Simulation summary

crystal, symmetry, system, method, remark, result
Al3Sc, Pm-3m, "one F atom captured by the Sc monovacancy, F next to 3 Al, including the vacancy's formation, F taken from HF with release of H2, removed Sc referred to the pure element", r2SCAN+rVV10 on rescaled r2SCAN geometries, not checked against measurements, dissolution energy neglecting zero-point vibrations 2.28 eV; heat of solution with the ZPE correction calculated in r2SCAN 2.21 eV
interstitial Ge in amorphous SiO2, -, "charge 0, mean over cells' lowest sites", HSE06 on r2SCAN geometries, not checked against measurements; a learned potential made the glass, formation energy with μ_Ge set to the energy of an isolated Ge atom -1.01 eV
an extra Ru atom in amorphous Si2N2O, -, "charge +2, Fermi level at mid-gap, mean over cells' lowest sites", r2SCAN+rVV10 on r2SCAN geometries, not checked against measurements; a learned potential made the glass; the guest binds to a flaw of the glass in some cells, insertion energy relative to bulk Ru 5.08 eV; formation energy with μ_Ru set to the energy of an isolated Ru atom -1.59 eV
amorphous Ta2O5, -, "one He atom, at one cell's lowest site, centred 2.41 Å from the nearest atom of the undisturbed glass, closest contact He to O 2.46 Å", PBE0-D3(BJ) on r2SCAN+rVV10 geometries, not checked against measurements; a learned potential made the glass, E(host + dissolved gas) − E(host) − E(free gas) 0.04 eV
"amorphous SiBCN (hydrogen content 8 at.%, cell composition Si28B24N54C8H10)", -, "one N2 molecule, at one cell's lowest site, centred 3.14 Å from the nearest atom of the undisturbed glass, closest contact N to H 2.78 Å", r2SCAN+rVV10, "not checked against measurements; the glass is a bond-switching model; for the intact gas, which may also react with the glass", E(host + dissolved gas) − E(host) − E(free gas) -0.37 eV; E_sol(with ZPE) − E_sol(without ZPE) 0.02 eV
TaB2, P6/mmm, Al dopant on a Ta site, optB86b-vdW on r2SCAN geometries, not checked against measurements, "Al impurity formation energy, referenced to bulk Al and bulk Ta 2.05 eV"
TiSi2, Fddd, "Zn dopant on a Si site, rich limits set by the pure elements or spontaneous vacancies, ignoring other compounds", optB86b-vdW on r2SCAN geometries, not checked against measurements, "Zn impurity formation energy in the Ti-rich limit, referenced to bulk Zn 0.25 eV; Zn impurity formation energy in the Si-rich limit, referenced to bulk Zn 1.08 eV"
an extra Mo atom in fluorosilicate glass (SiOF) with 7% F, -, "charge 0, mean over cells' lowest sites", HSE06 on r2SCAN geometries, not checked against measurements; the glass is a bond-switching model; the glass settled further in some cells, formation energy with μ_Mo set to the energy of an isolated Mo atom -0.60 eV
interstitial Mo in amorphous Al2O3, -, "charge +1, Fermi level at mid-gap, mean over cells' lowest sites", r²SCAN, not checked against measurements; a learned potential made the glass; the glass settled further in some cells, insertion energy relative to bulk Mo 3.75 eV; formation energy with μ_Mo set to the energy of an isolated Mo atom -1.86 eV
interstitial Ru in amorphous TiO2, -, "charge +2, Fermi level at mid-gap, mean over cells' lowest sites", r²SCAN, not checked against measurements; a learned potential made the glass, insertion energy relative to bulk Ru -0.15 eV; formation energy with μ_Ru set to the energy of an isolated Ru atom -6.42 eV
Si2N2O (amorphous), -, "one H2 molecule, at one cell's lowest site, centred 2.44 Å from the nearest atom of the undisturbed glass, closest contact H to O 2.21 Å", rev-vdW-DF2 on r2SCAN+rVV10 geometries, not checked against measurements; a learned potential made the glass, E(host + dissolved gas) − E(host) − E(free gas) 0.03 eV
low-k organosilicate glass (SiCOH) with a 1:3 CH3:Si ratio (Si30C10O55H30 supercell), -, "one He atom, at one cell's lowest site, centred 3.09 Å from the nearest atom of the undisturbed glass, closest contact He to H 3.10 Å", rev-vdW-DF2 on r2SCAN+rVV10 geometries, not checked against measurements; the glass is a bond-switching model, E(host + dissolved gas) − E(host) − E(free gas) -0.05 eV
an extra Mo atom in amorphous Si2N2O, -, "charge 0, mean over cells' lowest sites", PBEsol on r2SCAN geometries, not checked against measurements; a learned potential made the glass; the guest binds to a flaw of the glass in some cells; the glass settled further in some cells; this method may prefer other sites, insertion energy relative to bulk Mo 3.15 eV; formation energy with μ_Mo set to the energy of an isolated Mo atom -3.97 eV
Ti2AlN, P63/mmc, Cu on Ti's site, r²SCAN, not checked against measurements, "Cu impurity formation energy, referenced to bulk Cu and bulk Ti 3.01 eV"
"BPSG (Si28B6P4O75 model, Si:B:P = 14:3:2)", -, "one CO2 molecule, at one cell's lowest site, centred 2.88 Å from the nearest atom of the undisturbed glass, closest contact O to B 2.71 Å", r2SCAN+rVV10, not checked against measurements; the glass is a bond-switching model, E(host + dissolved gas) − E(host) − E(free gas) -0.40 eV; E_sol(with ZPE) − E_sol(without ZPE) 0.03 eV
interstitial Mo in amorphous SiO2, -, "charge 0, mean over cells' lowest sites", r²SCAN, not checked against measurements; a learned potential made the glass, insertion energy relative to bulk Mo 4.57 eV; formation energy with μ_Mo set to the energy of an isolated Mo atom -1.05 eV